rhombohedral Bi1 In1 Te2 (R3m, no. 160) by HISS => computed Eg^dir 0.593 eV
tetragonal Ge1 Mg2 Se4(101) surface (I-42m, no. 121), film thickness 5.2 Å by TASK => computed Eg^dir 3.295 eV [experimental value: bulk Ge1 Mg2 Se4 (orthorhombic, Pnma): band gap = 2.02 eV (single crystal)]
tetragonal F3 Li2 Rb1 (I4/mmm, no. 139) by hybrid DFT (HSE06) => computed Eg^dir 9.503 eV
Hf2TiO6 (P42/mnm), (001) surface, 9.4 Å film by hybrid DFT (HSE06) => computed Eg^dir 4.498 eV